r2SCAN+U run on Cu6CrO8 [Fm-3m, #225] finished: highest Γ-point phonon frequency without LO–TO splitting = 631 cm^-1, strongest IR peak intensity normalized to the sum of all IR intensities = 51 %, band strength A of the most intense infrared absorption = 3916 km/mol per formula unit, ΣI_IR/V (all modes) = 41.53 km/mol per Å³, position of the strongest IR band = 448 cm^-1
r2SCAN+rVV10 run on defect chalcopyrite zinc aluminum telluride finished: highest Γ-point phonon frequency without LO–TO splitting = 330 cm^-1, wavenumber of the most intense Raman band in the 120–400 cm⁻¹ region = 133 cm^-1, absolute Raman efficiency of the dominant line in the 120–400 cm⁻¹ window = 234.1 10⁻⁹ per cm and steradian, area of the dominant Raman band in the 120–400 cm⁻¹ window normalised to the whole-spectrum area = 4 %, Raman efficiency summed over all non-longitudinal modes between 120 and 400 cm⁻¹ = 538.9 10⁻⁹ per cm and steradian
r2SCAN+rVV10 run on P2H [C2/m, #12] finished: highest Γ-point phonon frequency without LO–TO splitting = 2319 cm^-1, wavenumber of the most intense Raman band in the 120–400 cm⁻¹ region = 222 cm^-1, absolute Raman efficiency of the dominant line in the 120–400 cm⁻¹ window = 1198.5 10⁻⁹ per cm and steradian, area of the dominant Raman band in the 120–400 cm⁻¹ window normalised to the whole-spectrum area = 9 %, Raman efficiency summed over all non-longitudinal modes between 120 and 400 cm⁻¹ = 1770.3 10⁻⁹ per cm and steradian
DFT-r2SCAN run on LiGdTe2 [R-3m, #166] finished: highest Γ-point phonon frequency without LO–TO splitting = 201 cm^-1
DFT-r2SCAN run on HfSnO4 [Cmmm, #65] finished: highest Γ-point phonon frequency without LO–TO splitting = 778 cm^-1, wavenumber of the most intense Raman band in the 120–400 cm⁻¹ region = 128 cm^-1, absolute Raman efficiency of the dominant line in the 120–400 cm⁻¹ window = 1.4 10⁻⁹ per cm and steradian, area of the dominant Raman band in the 120–400 cm⁻¹ window normalised to the whole-spectrum area = 1 %, Raman efficiency summed over all non-longitudinal modes between 120 and 400 cm⁻¹ = 1.9 10⁻⁹ per cm and steradian
DFT-r2SCAN run on Sc8C3N [R-3m, #166] finished: highest Γ-point phonon frequency without LO–TO splitting = 601 cm^-1, lowest optical phonon frequency = 172 cm^-1, root mean square phonon frequency ω_rms = 332 cm^-1
r2SCAN+U run on Cu2Mg(PO4)2 [P1, #1] finished: highest Γ-point phonon frequency without LO–TO splitting = 1131 cm^-1, strongest IR peak intensity normalized to the sum of all IR intensities = 16 %, band strength A of the most intense infrared absorption = 1408 km/mol per formula unit, ΣI_IR/V (all modes) = 60.76 km/mol per Å³, position of the strongest IR band = 987 cm^-1
DFT-r2SCAN run on monoclinic hafnia finished: highest Γ-point phonon frequency without LO–TO splitting = 770 cm^-1, absolute Raman efficiency of the dominant line in the 120–400 cm⁻¹ window = 38.2 10⁻⁹ per cm and steradian, area of the dominant Raman band in the 120–400 cm⁻¹ window normalised to the whole-spectrum area = 8 %, Raman efficiency summed over all non-longitudinal modes between 120 and 400 cm⁻¹ = 203.5 10⁻⁹ per cm and steradian; vs lab value: highest zone-centre phonon = 774 cm⁻¹ (monoclinic, highest Raman-active mode, Raman spectroscopy)